- rhombohedral In4GaP4Sb (space group R3m): PET-MAD-S 1.6 (machine-learned potential) heat of formation -0.3 eV/atom
- rhombohedral Ga7NP6 (space group R3m): DFT-LDA (remark: doubtful: it includes the strain energy of another functional's geometry) heat of formation -0.4 eV/atom
- tetragonal NiPt3 (space group P4/nmm): r2SCAN meta-GGA (remark: doubtful: it includes the strain energy of another functional's geometry) heat of formation 0.0 eV/atom
- rhombohedral HfTa2VC3 (space group R3m): BEEF-vdW heat of formation -0.6 eV/atom
- trigonal IrAgCu2Al4 (space group P3m1): mBEEF (remark: doubtful: it includes the strain energy of another functional's geometry) heat of formation -0.5 eV/atom
- KMnC3N3 (space group Fm-3m): DFT (PBEsol) heat of formation -0.1 eV/atom
- trigonal Ir3RhPt2 (space group P3m1): DFT-LDA (remark: doubtful: it includes the strain energy of another functional's geometry) heat of formation 0.1 eV/atom
- monoclinic N2S3O2 (space group C2/c): rev-vdW-DF2 heat of formation -0.3 eV/atom
- rhombohedral LuRhH6 (space group R-3m): PET-OMat-S (machine-learned potential) heat of formation -0.4 eV/atom
- Ga3Al2PSb4 (space group R3m): r²SCAN-L (remark: doubtful: it includes the strain energy of another functional's geometry) heat of formation -0.2 eV/atom
- orthorhombic NTe (space group Cmcm): SevenNet-l3i5 (machine-learned potential) (remark: doubtful: it includes the strain energy of another functional's geometry) heat of formation 0.9 eV/atom
- HfZrS3Te (space group P3m1): PET-OMat-S (machine-learned potential) (remark: doubtful: it includes the strain energy of another functional's geometry) heat of formation -1.4 eV/atom